Calculated properties

Within DFT-r2SCAN, ScPt6Cd (space group P4/mmm) (on the lattice of ScPt6Zn) is found to have a compression modulus of 264 GPa.

Within SCAN+rVV10, hexagonal Al₂PtIrMg₄ (space group P-6m2, No. 187) is found to have a heat of formation of -0.8 eV atom⁻¹.